Simulation summary

rev-vdW-DF2 run on surface-bound AlCl4 on aluminum-terminated Al3Ta(110) finished: shortest interfacial Al–Ta bond, adsorbate Al to surface Ta = 2.76 Å, shortest bond from adsorbate Al to surface Al = 2.96 Å, shortest interfacial Cl–Al bond, adsorbate Cl to surface Al = 2.35 Å, longest Al-Cl bond length in the adsorbate = 2.43 Å